Compound; Symmetry; System; Method; Remark; Total magnetic moment per atom [μ_B/atom]
tetragonal barium ruthenium niobium oxide (Ba2RuNbO6); P4/mmm; +1% uniaxial strain along [110]; r2SCAN; -; 0.1
TaWCrN3; P3m1; -; LDA (VWN); doubtful: the result may owe much to the strain of another method's geometry; 0.3